compound & space group & method & result \\
\hline
Ba$_{2}$AgAs & R$\bar{3}$m & PET-OMat-S+D3(BJ) (machine-learned potential) & polycrystalline shear modulus in the Voigt-Reuss-Hill approximation 11.77 GPa; polycrystalline Young's modulus (Hill) 29.91 GPa; elastic stiffness constant C$_{11}$ 42.31 GPa; elastic stiffness constant C$_{12}$ 13.72 GPa; elastic stiffness constant C$_{13}$ 16.49 GPa; elastic stiffness constant C$_{33}$ 24.09 GPa \\
monoclinic Ga2InTeSSe & Cm & MACE-MPA-0+D3(BJ) (machine-learned potential) & polycrystalline shear modulus in the Voigt-Reuss-Hill approximation 13.83 GPa; polycrystalline Young's modulus (Hill) 35.49 GPa; maximum zone-centre vibrational frequency of the computational cell 307.9 cm-1; InGa$_{2}$Te$_{2}$Se–InGa$_{2}$S$_{2}$Se mixing energy (Cm endmembers as reference) 5.156 meV/atom; polycrystalline Poisson's ratio ν (Hill average) 0.283 \\